Within PBEsol, Au₃Cu₄Rh(100) (C2/m) (t_film = 6.0 Å) (remark: doubtful) is found to have a DOS within ~0.2 eV of E_F of 0.485 states/eV per atom. Within LDA, Co3Ga2Al2 (R-3m) is found to have a DOS within ~0.2 eV of E_F of 0.703 states/eV per atom. Within HISS, La5NS4 (R-3m) is found to have a DOS within ~0.2 eV of E_F of 0.328 states/eV per atom. A 2D sheet of MoNbSe₃Te (Pmn2₁) (1-layer) was studied in r2SCAN+D3(BJ), where its DOS within ~0.2 eV of E_F equals 0.761 states/eV per atom. Within MS-PBEl, Al₄Pt₂Ru(11-20) (R-3m) (t_film = 10.5 Å) is found to have a DOS within ~0.2 eV of E_F of 0.437 states/eV per atom. AlAu₂(110) (Fm-3m) (t_film = 4.2 Å) was studied in PBEsol, where its DOS within ~0.2 eV of E_F equals 0.334 states/eV per atom. Within HISS, a (11-20) film of RuAgCu2 (about 8 Å thick, with Mg for the outermost Ag) is found to have a DOS within ~0.2 eV of E_F of 0.323 states/eV per atom, a spin polarization around the Fermi energy of -17.44 % and a maximum spin magnetic moment on a single atom of 1.566 μ_B. NiRu₄V₃ (I4/mmm) was studied in HSE06, where its DOS within ~0.2 eV of E_F equals 0.491 states/eV per atom. RhRuSnZn(110) (F-43m) (t_film = 4.4 Å) was studied in r2SCAN, where its DOS within ~0.2 eV of E_F equals 1.231 states/eV per atom. A (0001) film of Pt3Ag2 (about 12 Å thick, with Ru for the outermost Pt) was studied in r2SCAN, where its DOS within ~0.2 eV of E_F equals 0.681 states/eV per atom, its spin polarization around the Fermi energy equals -41.50 % and its maximum spin magnetic moment on a single atom equals 1.649 μ_B. Within r2SCAN, a (110) film of Hf2MnRh (about 9 Å thick, with Fe for the outermost Mn) is found to have a DOS within ~0.2 eV of E_F of 0.504 states/eV per atom, a spin polarization around the Fermi energy of -28.05 % and a maximum spin magnetic moment on a single atom of 1.724 μ_B. Within HSE06, AlAs₃In₂(10-10) (P-3m1) (t_film = 10.2 Å) is found to have a DOS within ~0.2 eV of E_F of 0.248 states/eV per atom.